Task: estimate the PET-MAD-S 1.6 (machine-learned potential) result for P-site Sn (site 3 of 3) in Ga6Al2N5P3 [Cm, No. 8] (site fraction 1/6).
Answer: substitutional energy 3.82 eV

Task: estimate the r2SCAN result for the (001) Rb2TcBr2I4 surface [C2/m, No. 12] (18.9 Å slab).
Answer: calculated VBM–CBM gap 0.00 eV